crystal; space group; case; theory; result
Ti₄Cr; I4/m, No. 87; cell parameters taken from V₄Cr; OFR2; density of states within about 0.2 eV of the Fermi level 1.184 states/eV per atom
MoRu₂Ni; P-6m2, No. 187; -; vdW-DF-cx; "density of states within about 0.2 eV of the Fermi level 1.337 states/eV per atom; mean Fermi velocity 3.057 10⁵ m/s"